First-principles data

Mg2GeO4 [Cmmm], no spin; r2SCAN+U; density 4.23 g/cc; vs observed: Mg2GeO4 (olivine, Pnma): density = 4.029 g/cm³ (single crystal, 298 K)